| formula | symmetry | functional | result |
|---|---|---|---|
| Ca3Al3SbSi2O14 | P321 | HSE06 hybrid DFT | theoretical energy band gap 6.00 eV |
| Au3 F12 Y1 | R-3c | r²SCAN shifted to the HSE06 gap | ordinary index no at 589 nm (E ⊥ c) 1.73; refractive index for 589 nm light polarised parallel to the c-axis 1.57 |